At the r2SCAN meta-GGA level, PdAuF₅ (palladium gold fluoride) (space group P1̄, #2) shows a band gap pressure coefficient of -9.1 meV/GPa, a computed V(dE_g/dV) of 0.28 eV, a computed derivative of the smallest direct gap with respect to ln V of 0.42 eV, a logarithmic volume derivative of the magnetic moment of 0.06 and an incompressibility K of 31.3 GPa.
According to GW (G0W0 from r²SCAN), InAl₂As₃ (indium aluminum arsenide) (space group Cc, #9) has a computed E_g^dir of 2.25 eV, a renormalisation factor Z at the valence-band maximum of 0.78, a Z(CBM) of 0.79, a computed SOC-corrected band gap of 2.15 eV and a computed min. direct gap (incl. SOC) of 2.15 eV.
According to r²SCAN+rVV10, Sn4Bi (space group P21/c) has a tin 5s occupation number per atom of 1.6, a normalized first moment of the occupied Sn 5s projected density of states about E_F of -6.79 eV, a tin 5p occupation number per atom of 2.4, a normalized first moment of the occupied Sn 5p projected density of states about E_F of -3.26 eV, a bismuth 6s occupation number per atom of 1.8 and a normalized first moment of the occupied Bi 6s projected density of states about E_F of -10.86 eV.
According to r2SCAN meta-GGA, Cs₃Na₂ZnF₉ (cesium sodium zinc fluoride) (space group P3̄m1, #164) has a mean combined spin moment of each Zn atom and the polarization it induces of 1.27 μB.